* gas-phase dissociative ionization e⁻ + ScEtCl2 → ScEtCl⁺ (rearranged) + Cl + 2 e⁻: CCSD(T)//ωB97X-D3(BJ) (remark: not checked against measurements) thermodynamic threshold energy at 0 K 11.63 eV
* amorphous In-Ga-Zn-O (In:Ga:Zn = 4:2:3), O atom (bonded to 1 In and 2 Zn; 2.88 Å from the defect) at an O vacancy holding one H (charge -1; as H on metal; the missing O was bonded to 1 In, 1 Ga and 2 Zn; nearest metals In at 1.4 Å, In at 2.1 Å, In at 2.1 Å, Zn at 3.0 Å and Ga at 3.4 Å): HSE06 on r2SCAN geometries (remark: such values missed their lab check; a learned potential made the glass; metals trap two of the electrons, and in HSE06 such forms are almost never as stable as charge +1) NQCC C_Q for ¹⁷O 4.55 MHz
* wurtzite ZnO with Be on 4.17% of the cation sites, stress-free, one quasi-random Zn46Be2O48 cell, single domain: r2SCAN+rVV10 (remark: not checked against measurements) stiffness tensor element c11 215 GPa, stiffness tensor element c12 133 GPa, stiffness tensor element c13 118 GPa, stiffness tensor element c33 230 GPa, stiffness tensor element c44 39 GPa
* F on O's site in amorphous In-Ga-Zn oxide (In:Ga:Zn = 1:2:1), Fermi level at the conduction band minimum, against ½F2 and ½O2: DD-PBE0 (remark: a learned potential made the glass; not checked against measurements) standard deviation of the defect formation energy across sites (q = +1) 0.27 eV